crystal & symmetry & case & functional & wavenumber of the lowest-lying optical phonon at the Brillouin zone centre (negative if imaginary) [cm-1] \\
\hline
orthorhombic Sc$_{3}$AlGaN$_{5}$ & Imm2, #44 & (010) plane strained biaxially by +1.5% & DFT-PBE & 99.27 \\
chalcopyrite copper gallium diselenide & - & +1% axial strain along [110] at fixed cross-section & DFT-PBEsol & 63.86 \\